| Compound | Symmetry | Functional | Result |
|---|---|---|---|
| Nb2Te5 | Pnma | r2SCAN+rVV10 | formation energy -0.48 eV/atom |
| AlGaPtO5 | P-1 | DFT (r2SCAN) | volume 10.0 Å³/atom |